First-principles data

orthorhombic PdPtCuGa [Pmmm] | DFT-r2SCAN | average volume per atom: 13.8 Å3/atom
tetragonal Ta2MnRu [P4/mmm] | DFT-r2SCAN | average volume per atom: 14.9 Å3/atom